First-principles data

With r2SCAN+rVV10, we obtain for the (100) face of Ru2AlP (Cmcm, No. 63) (t_film = 6.1 Å) a work function φ of 4.5 eV.

Calculations on the (100) face of Co2PdNi (I-4m2, No. 119) (t_film = 7.3 Å) with BLYP yield a work function φ of 4.3 eV.

With r2SCAN+rVV10, we obtain for the (001) face of Zr3CoSi2 (Pnma, No. 62) (t_film = 10.3 Å) a work function φ of 4.1 eV.

With HSE, we obtain for the (101) face of ordered W1.5Mo0.5Cr (P4/mmm, No. 123) (t_film = 8.7 Å) a work function φ of 4.2 eV.

Calculations on the (010) face of NiGeP3 (Cc, No. 9) (t_film = 5.3 Å) with GGA-PBEsol yield a work function φ of 4.6 eV.

Calculations on the (110) face of V2MoAu (P4/mmm, No. 123) (t_film = 11.0 Å) with HSE yield a work function φ of 4.6 eV.

Calculations on the (100) face of NbIr (Pmma, No. 51) (t_film = 20.5 Å) with HSE yield a work function φ of 4.3 eV.

With r²SCAN, we obtain for a (100) film of CuFeSb (about 8 Å thick, with Mn for the outermost Cu) a work function φ of 4.1 eV.

With HSE12s, we obtain for a (0001) film of MoRu2 (about 13 Å thick, with Fe for the outermost Ru) (remark: doubtful) a work function φ of 4.4 eV.

Calculations on a thin film exposing the (001) face of LaAuIn (approximately 12 Å thick, indexed in the unit cell of the ordered structure) with r²SCAN yield a work function φ of 2.9 eV.

With GGA-PBEsol, we obtain for the (101) face of Y3CuZn2 (P4/mmm, No. 123) (t_film = 13.2 Å) a work function φ of 3.4 eV.

With HSE, we obtain for the (100) face of Nb8Mn (I4/mmm, No. 139) (t_film = 9.7 Å) a work function φ of 3.7 eV.

Calculations on a thin film exposing the (100) face of Au2Ag3 (thickness of about 10 Å, with substitution of the outermost Ag by Zn) with r²SCAN yield a work function φ of 4.8 eV.

With HSE, we obtain for the (10-10) face of Mg2Ga (P-62m, No. 189) (t_film = 6.7 Å) a work function φ of 4.0 eV.

Calculations on the (11-20) face of IrCo4Ni3 (P3m1, No. 156) (t_film = 3.8 Å) with HSE yield a work function φ of 4.2 eV.

With HSE, we obtain for the (11-20) face of NiCuAl2 (R3m, No. 160) (t_film = 6.8 Å) a work function φ of 4.2 eV.

Calculations on the (10-10) face of Zr2Fe3Si (P63/mmc, No. 194) (t_film = 12.8 Å) with GGA-PBEsol yield a work function φ of 3.8 eV.

With GGA-PBEsol, we obtain for a thin film exposing the (101) face of Hf3Si2 (thickness of about 8 Å, with substitution of the outermost Hf by Ti) a work function φ of 3.9 eV.

With GGA-PBEsol, we obtain for the (101) face of La3V2N6 (I4/mmm, No. 139) (t_film = 7.6 Å) a work function φ of 3.2 eV.

With TASK, we obtain for the (11-20) face of PbSn2S3 (P-3m1, No. 164) (t_film = 6.1 Å) a work function φ of 3.6 eV.

With GGA-PBEsol, we obtain for the (10-11) face of V3Ru2Ga2 (R-3m, No. 166) (t_film = 10.7 Å) a work function φ of 4.6 eV.

Calculations on the (110) surface of MgLa2Al (Fm-3m) (13.5 Å film) with GGA-PBEsol yield a work function φ of 3.3 eV.

With SG4, we obtain for a thin film exposing the (110) face of TiRuIrAl (thickness of about 11 Å, with substitution of the outermost Al by Ga) a work function φ of 4.5 eV.

With HSE, we obtain for the (010) face of Sc2FeSi2 (C2/m, No. 12) (t_film = 5.9 Å) (remark: doubtful) a work function φ of 4.1 eV.

Calculations on the (010) face of TiRu6Al5 (Cmmm, No. 65) (t_film = 19.0 Å) with r²SCAN yield a work function φ of 4.7 eV.

Calculations on the (100) face of ZnIn5Ga4 (C2/m, No. 12) (t_film = 8.4 Å) with HSE yield a work function φ of 4.0 eV.

Calculations on the (10-10) face of FeGa2Al6 (P-62m, No. 189) (t_film = 12.1 Å) with MS-B86bl yield a work function φ of 4.1 eV.

Calculations on the (100) face of ScAlGe (C2/m, No. 12) (t_film = 8.2 Å) with r²SCAN yield a work function φ of 3.2 eV.

With GGA-PBEsol, we obtain for the (110) face of Mg3Au2In (Pmc21, No. 26) (t_film = 7.9 Å) a work function φ of 4.0 eV.

Calculations on the (101) surface of Zr4Cu3 (I4/mmm) (12.7 Å film) with vdW-DF3-opt1 yield a work function φ of 3.5 eV.

Calculations on the (100) face of Ag4ZnIn2 (C2/m, No. 12) (t_film = 11.9 Å) with DFT-LDA yield a work function φ of 4.3 eV.

With HSE, we obtain for the (101) face of MoPt5Cu4 (P4/mmm, No. 123) (t_film = 8.2 Å) a work function φ of 4.9 eV.